DFT results

| compound | symmetry | functional | result |
|---|---|---|---|
| RbNaPuF6 | P-31c | r2SCAN | magnetisation 0.26 T |
| In3SrY5 | No. 193 | r2SCAN | magnetisation 0.077 T; spin polarisation at Fermi level 58 % |
| RbBiCoCl6 | C2 | r²SCAN+U+rVV10 | magnetisation 0.13 T |
| Cl6HPuRb2 | No. 2 | r²SCAN+rVV10 | magnetisation 0.20 T |